TlCO2H (Pnna), (001) surface, 5.8 Å film; r2SCAN+SOC; electron affinity 3.55 eV
AlGa2B2P5(010) surface (Cm, monoclinic), film thickness 3.5 Å; r²SCAN; electron affinity 3.91 eV
AgAlO2 (P63/mmc), (10-10) surface, 5.0 Å film; PBEsol; electron affinity 3.94 eV
Bi5SbS2Te7 (Cm, monoclinic), isolated sheet, N = 2 layers; r2SCAN+rVV10; electron affinity 4.53 eV
Sr3SiCl2 (Immm), (010) surface, 13.2 Å film; r2SCAN+D3(BJ); electron affinity 1.27 eV
cubic potassium hexafluorogermanate(110) surface, film thickness 11.6 Å; HSE06; electron affinity 1.67 eV
SrV2O6 (C2/m), (010) surface, 5.4 Å film; r2SCAN+D3(BJ); electron affinity 4.26 eV
HgCdS2(100) surface (P-4m2, tetragonal), film thickness 6.2 Å; HISS; electron affinity 4.06 eV
Sb2SSeI2 (Pm, monoclinic), isolated sheet, 1-layer slab; r2SCAN+D3(BJ) (remark: doubtful); electron affinity 4.16 eV
In2GaAl2As5 (Imm2), (010) surface, 4.1 Å film; r2SCAN+D4; electron affinity 3.66 eV
CdNaRbO2, (001)-cut slab, approximately 7 Å thick, indexed in the unit cell of the ordered structure; HSE06; electron affinity 1.83 eV
ZnBa3N2O(110) surface (P4/mmm, tetragonal), film thickness 11.5 Å; HSE06; electron affinity 1.40 eV
Ag2SiAs2 (I-42d), (110) surface, 12.0 Å film; sX-LDA; electron affinity 4.12 eV
MgK2GeS4(100) surface (C2, monoclinic), film thickness 3.5 Å; PBEsol; electron affinity 3.41 eV
Pb3MgS3Se(010) surface (Cm, monoclinic), film thickness 10.2 Å; LDA; electron affinity 4.24 eV
PdRb2O2(010) surface (Immm, orthorhombic), film thickness 12.3 Å; r²SCAN; electron affinity 1.34 eV
HgP2(100) surface (Pna21, orthorhombic), film thickness 9.8 Å; GAM; electron affinity 3.42 eV
perovskite GaYO3(001) surface, film thickness 7.9 Å; r2SCAN+D3(BJ); electron affinity 3.02 eV
cadmium oxide(11-20) surface (P63/mmc, hexagonal), film thickness 9.6 Å; LDA; electron affinity 5.52 eV
Bi2SSe2(010) surface (Pnma, orthorhombic), film thickness 8.1 Å; HSE06; electron affinity 3.77 eV
MgC2, (110) film, about 14 Å thick, with Ge for the outermost C; LDA; electron affinity 4.22 eV
BiSb3S3Te3, isolated sheet; LDA; electron affinity 4.85 eV
SnIn2O5(001) surface (Cmcm, orthorhombic), film thickness 5.2 Å; PBEsol; electron affinity 4.85 eV
GaIn3As4(11-20) surface (P3m1, trigonal), film thickness 8.4 Å; HSE06; electron affinity 3.74 eV
InGa3Se4 (Cm), sheet, 1 layer; HSE06+D3 (remark: doubtful); electron affinity 3.73 eV
HgCdBeTe3(010) surface (Cm, monoclinic), film thickness 6.5 Å; HSE06; electron affinity 3.46 eV
Re2SSeTe2, sheet; PBEsol (remark: doubtful: the cell isn't fully relaxed); electron affinity 3.94 eV
ReLa2LiO6(010) surface (P21/c, monoclinic), film thickness 8.5 Å; HSE06; electron affinity 3.77 eV
Sn3S4Se2 (C2/m, monoclinic), isolated sheet, 1-layer slab; r2SCAN+D3(BJ); electron affinity 5.15 eV
Ba2CaAg2S4 (C2/m), (010) surface, 6.1 Å film; HSE12; electron affinity 2.93 eV
CaRbSb(100) surface (P4/nmm, tetragonal), film thickness 8.0 Å; vdW-DF3-opt2; electron affinity 3.09 eV
HgAg2SiSe3Te(010) surface (Cm, monoclinic), film thickness 12.5 Å; vdW-DF2; electron affinity 4.93 eV